Computed values

With ωB97M-V/SMD//B3LYP-D4, we obtain for the aqueous cleavage of the Al-O bond of [C2H8AlO8]⁺ (SMILES O=C1[O][Al+:1](<-[OH2])(<-[OH2])(<-[OH2])(<-[OH2:2])[O]C1=O, between its mapped atoms) by water (aqua ligand exchange, in pure water, 3 extra water molecules treated explicitly) (remark: this method missed its lab check; the change with temperature is unreliable; ωB97M-V's barriers on metals are below measured ones) a ΔG‡(80 °C, largest rise from reactants or any earlier minimum) of 37.2 kJ mol⁻¹, a log10 of the pseudo-first-order Eyring rate constant per bond in s⁻¹ at 80 °C in pure water of 7.4, a ΔG‡(160 °C, largest rise from reactants or any earlier minimum) of 44.7 kJ mol⁻¹ and a log10 of the pseudo-first-order Eyring rate constant per bond in s⁻¹ at 160 °C in pure water of 7.6. Calculations on Si–H bond breaking by F⁻ attack on SiH(GeH₃)F-H in water (cluster model for SiGe) (explicit solvation by 3 further H2O, 1 mol dm⁻³ etchant, by an associative mechanism) with ωB97M-V/SMD//B3LYP-D4 (remark: this method missed its lab check; the change with temperature is unreliable) yield a ΔG‡(80 °C, largest rise from reactants or any earlier minimum) of 105.0 kJ mol⁻¹ and a log10 k (Eyring, per bond, k in s⁻¹, 80 °C, 1 M etchant) of -2.7. Calculations on the aqueous cleavage of the Ga-O bond of [Ga(OH)3-OSi(OH)3]⁻ (a cluster model of a silicate of Ga) by HF with H3O⁺ (explicit solvation by 3 extra waters, 1 molar etchant in preassociated form, bond from metal to entering group formed first) with ωB97M-V/SMD//B3LYP-D4 (remark: this method missed its lab check; the change with temperature is unreliable; the metal has fewer neighbors than in many solids, so may react far more easily than its film; the metal may hold too few waters; ωB97M-V's barriers on metals are below measured ones; forms with a further bridge, which can be much lower, were left out) yield a ΔG‡(80 °C, largest rise from reactants or any earlier minimum) of 28.1 kJ mol⁻¹ and a lg(k/s⁻¹) per bond from Eyring theory at 80 °C and c(preassociated etchant) = 1 mol/L of 8.7. Calculations on the aqueous cleavage of the B-O bond of B(OH)2-OSi(OH)3 (a cluster model of borosilicate glass) by water (helped by ethylenediamine) (3 further explicit waters, etchant at 1 mol/L, associative path) with ωB97M-V/SMD//B3LYP-D4 (remark: this method missed its lab check; the change with temperature is unreliable) yield a ΔG‡(80 °C, largest rise from reactants or any earlier minimum) of 47.2 kJ mol⁻¹ and a log10 k (Eyring, per bond, k in s⁻¹, 80 °C, 1 M etchant) of 5.9. With ωB97M-V/SMD//B3LYP-D4, we obtain for B–O bond cleavage in B(OH)₂-OSi(OH)₃ (a borosilicate glass cluster model) by HF₂⁻ in aqueous solution (explicit solvation by 3 further H2O, 1 mol dm⁻³ etchant, by an associative mechanism) (remark: this method missed its lab check; the change with temperature is unreliable; a lower path may exist) a ΔG‡(80 °C, largest rise from reactants or any earlier minimum) of 44.3 kJ mol⁻¹ and a log10 k (Eyring, per bond, k in s⁻¹, 80 °C, 1 M etchant) of 6.3. Calculations on Si–H bond scission by F⁻(aq) in the silicon model cluster SiH(SiH₃)₂–H (1 further explicit water, etchant at 1 mol/L, associative path) with ωB97M-V/SMD//B3LYP-D4 (remark: this method missed its lab check; the change with temperature is unreliable; with so few waters the separated reactants lie too high, so the etchant seems too reactive) yield a ΔG‡(80 °C, largest rise from reactants or any earlier minimum) of 78.2 kJ mol⁻¹ and a log10 k (Eyring, per bond, k in s⁻¹, 80 °C, 1 M etchant) of 1.3. With ωB97M-V/SMD//B3LYP-D4, we obtain for the aqueous cleavage of the B-O bond of B(OH)2-OPO(OH)2 (a cluster model of borophosphosilicate glass) by F⁻ (3 further explicit waters, etchant at 1 mol/L, associative path) (remark: this method missed its lab check; the change with temperature is unreliable) a ΔG‡(80 °C, largest rise from reactants or any earlier minimum) of 32.4 kJ mol⁻¹ and a log10 k (Eyring, per bond, k in s⁻¹, 80 °C, 1 M etchant) of 8.1. Calculations on Ge–H bond scission by HF(aq) in the Ge(SiH₃)₂F–H cluster model of SiGe (explicit solvation by 3 further H2O, 1 mol dm⁻³ etchant, by an associative mechanism) with ωB97M-V/SMD//B3LYP-D4 (remark: this method missed its lab check; the change with temperature is unreliable; ωB97M-V's barriers for Ge and SiGe are far above those from measured etch rates) yield a ΔG‡(80 °C, largest rise from reactants or any earlier minimum) of 131.8 kJ mol⁻¹ and a log10 k (Eyring, per bond, k in s⁻¹, 80 °C, 1 M etchant) of -6.6. With ωB97M-V/SMD//B3LYP-D4, we obtain for the aqueous cleavage of the Si-O bond of Si(OSiH3)2(OH)-OSiH3 (a cluster model of SiO2) by water (3 further explicit waters, in pure water, associative path) (remark: this method missed its lab check; the change with temperature is unreliable) a ΔG‡(80 °C, largest rise from reactants or any earlier minimum) of 93.4 kJ mol⁻¹, a log10 of the pseudo-first-order Eyring rate constant per bond in s⁻¹ at 80 °C in pure water of -0.9, a ΔG‡(160 °C, largest rise from reactants or any earlier minimum) of 109.6 kJ mol⁻¹ and a log10 of the pseudo-first-order Eyring rate constant per bond in s⁻¹ at 160 °C in pure water of -0.3. Calculations on the aqueous cleavage of the Si-H bond of SiH(SiH3)2-H (a cluster model of silicon) by HF with HCl (direct reaction with 1 M pre-associated etchant without forming an adduct, 3 extra explicit solvent waters) with ωB97M-V/SMD//B3LYP-D4 (remark: this method missed its lab check; the change with temperature is unreliable) yield a ΔG‡(80 °C, largest rise from reactants or any earlier minimum) of 105.3 kJ mol⁻¹ and a lg(k/s⁻¹) per bond from Eyring theory at 80 °C and c(preassociated etchant) = 1 mol/L of -2.7. With ωB97M-V/SMD//B3LYP-D4, we obtain for the aqueous-phase reaction SiH₂(OH)-Si(SiH₃)(GeH₃)₂ + F⁻ (Si–Si cleavage, SiGe cluster model) (explicit solvation by 3 further H2O, 1 mol dm⁻³ etchant, by an associative mechanism) (remark: this method missed its lab check; the change with temperature is unreliable) a ΔG‡(80 °C, largest rise from reactants or any earlier minimum) of 59.1 kJ mol⁻¹ and a log10 k (Eyring, per bond, k in s⁻¹, 80 °C, 1 M etchant) of 4.1. With ωB97M-V/SMD//B3LYP-D4, we obtain for the aqueous cleavage of the Ti-N bond of Ti(OOH)(OH)2-NHTi(OH)3 (a cluster model of titanium nitride in peroxide) by H2O2 (keeping its O-O bond) (3 additional explicit water molecules, 1 M etchant, pathway in which the metal first binds the incoming group) (remark: this method missed its lab check; the change with temperature is unreliable; the metal has fewer neighbors than in many solids, so may react far more easily than its film; the metal may hold too few waters; ωB97M-V's barriers on metals are below measured ones; forms with a further bridge, which can be much lower, were left out) a ΔG‡(80 °C, largest rise from reactants or any earlier minimum) of 64.7 kJ mol⁻¹ and a log10 k (Eyring, per bond, k in s⁻¹, 80 °C, 1 M etchant) of 3.3.